Calculated properties

With rev-vdW-DF2//r²SCAN+rVV10, we obtain for the reaction Ru(tmm)(CO)3 → Ru(tmm)(CO)2* + CO* (Ru(tmm)(CO)3 = tricarbonyl(trimethylenemethane)ruthenium) at a full inhibitor layer of ethanethiol (bound by EtSH → C2H5S* + ½ H2; 6.3 per nm²) on bare Ru(0001) surface (1.57 nm² cell) (remark: not checked against measurements; a spectator ligand has slipped on or left its metal; the inhibitors move aside, over an unknown barrier) a reaction energy from the separated reactants to the adsorbed products of 2.41 eV. Calculations on the reaction O-[C3H9Si]* + CoCp2 → O-Co(C5H5)* + [C3H9Si]C5H5 (CoCp2 = bis(cyclopentadienyl)cobalt) at a full inhibitor layer of (dimethylamino)trimethylsilane (bound by SiMe3(NMe2) + H* → SiC3H9* + C2H7N; 0.7 per nm²) on methyl-terminated amorphous SiO2 with residual OH (2.8 Si-CH3 and 1.4 OH per nm²), a model of SiOCH (1.45 nm² cell) with optB88-vdW//r²SCAN+rVV10 (remark: not checked against measurements; its electronic state is in doubt; one patch of a glass that a learned potential made; the slab may have a lower form) yield a reaction energy from the separated reactants to the separated products of 2.25 eV. With rev-vdW-DF2, we obtain for N2H4* → NH2NH* + H* on Rh(111) precovered with 4.0 Cl/nm² (1.01 nm² cell) (remark: not checked against measurements) a surface reaction energy ΔE, each adsorbate in its own cell of 0.04 eV. Calculations on scission of surface-bound CHNH into surface-bound CH and NH on Mo(111) with optB88-vdW//rev-vdW-DF2 (remark: not checked against measurements) yield a surface reaction energy ΔE, each adsorbate in its own cell of -0.88 eV. Calculations on the reaction TiBr4* + AlI2* → AlBrI2* + TiBr3* on Al-terminated γ-TiAl(110) with rev-vdW-DF2 (remark: this method puts whole depositions too far uphill) yield a surface reaction energy ΔE, each adsorbate in its own cell of 0.25 eV. With r²SCAN+rVV10, we obtain for the reaction H* + H* → H2(g) (recombinative desorption) at neighbouring atoms of two dimers in one row (Si-H and Si-H) on otherwise clean Si0.5Ge0.5(001)-2×1 (2.46 nm² cell) (remark: not checked against measurements; one random arrangement of the alloy) a ΔE_rxn (separated products) of 1.85 eV, a reaction energy with products still adsorbed of 1.78 eV and an E_des of the gaseous product of 0.06 eV. With RPBE//rev-vdW-DF2, we obtain for dissociative splitting of B2(ads) to 2 B(ads) over Si-terminated CoSi2 (111) (remark: not checked against measurements) a surface reaction energy ΔE, each adsorbate in its own cell of 0.56 eV. Calculations on the decomposition of surface-bound CH3CNHCH3 to surface-bound CH3CNHCH2 and hydrogen adatom on Ir(111) with rev-vdW-DF2 (remark: not checked against measurements) yield a surface reaction energy ΔE, each adsorbate in its own cell of -0.11 eV.